DFT results

Formula & Space group & Functional & Average distance from the Se site to its first coordination shell [angstrom] \\
\hline
HfZrSe6 & Pm, no. 6 & r²SCAN+D3(BJ) & 2.647 \\
TaNbSe5 & C2/m, no. 12 & DFT (r2SCAN) & 2.545 \\
MgGeAl2In2Se8 & Cm, no. 8 & DFT (r2SCAN) & 2.655 \\
C4H6Se2 & P2_1/c, no. 14 & HSE06+D3 & 1.632 \\
TlAsP2Se6 & P2_1, no. 4 & DFT-PBEsol & 2.248 \\
C18H8N4Se2 & C2/m, no. 12 & r²SCAN+D3(BJ) & 1.880 \\
CuAsSe4 & C2/m, no. 12 & r²SCAN+D3(BJ) & 2.564 \\
Sr3MoSe6 & P2_1/c, no. 14 & DFT (r2SCAN) & 2.540 \\